transition-state theory on ωB97M-V//r2SCAN+rVV10 run on aminated monoclinic HfO2(001) with 3.8 × 10¹⁴ cm⁻² bridging NH2 and 3.8 × 10¹⁴ cm⁻² bridging OH, reaction N-H* + MoO2Cl2 → N-MoO2Cl* + HCl, 1.06 nm² cell, gas at 10 Pa (remark: r2SCAN+rVV10 missed its lab check on sticking probabilities; a higher saddle may lie on the way; the slab has a lower form) finished: log10 of net reaction events per site per second at 150 °C, disregarding competing reactions = 0.3, log10 of net reaction events per site per second at 250 °C, disregarding competing reactions = 2.7, log10 of net reaction events per site per second at 350 °C, disregarding competing reactions = 3.9, log10 of net reaction events per site per second at 450 °C, disregarding competing reactions = 4.0